Simulation summary

## clean (100)-oriented TiN surface, reaction MoO2Cl2 → MoO2Cl* + Cl* at a full inhibitor layer of trichloro(propyl)silane (bound by Si(nPr)Cl3 → SiC3H7Cl2* + Cl*; 1.7 per nm²), less one molecule per cell,, 1.78 nm² surface unit cell
r²SCAN+rVV10 results
remark: its electronic state is in doubt
Bader partial charge on the reacting Ti atom in the transition-state structure: 1.93 e
Bader partial charge on the reacting Mo atom in the transition-state structure: 1.76 e
Bader partial charge on the reacting Cl atom in the transition-state structure: -0.67 e

## bare C54 TiSi2(001) surface, reaction SiMe3(NMe2) → C5H14NSi* + H* (by C-H scission; SiMe3(NMe2) = (dimethylamino)trimethylsilane), 1.57 nm² surface unit cell
r²SCAN+rVV10 results
remark: the slab has a lower form
Bader partial charge on the reacting Ti atom in the transition-state structure: 1.36 e
Bader partial charge on the reacting C atom in the transition-state structure: -1.12 e
Bader partial charge on the reacting H atom in the transition-state structure: -0.33 e

## amorphous TiO2 with 4.1 OH per nm², reaction Hf(OtBu)4 → Hf(OtBu)3* + OtBu* (Hf(OtBu)4 = tetrakis(tert-butoxo)hafnium), 1.46 nm² cell
r²SCAN+rVV10 results
remark: crowded by its periodic images; one patch of a glass that a learned potential made
Bader partial charge on the reacting Ti atom in the transition-state structure: 2.38 e
Bader partial charge on the reacting Hf atom in the transition-state structure: 2.64 e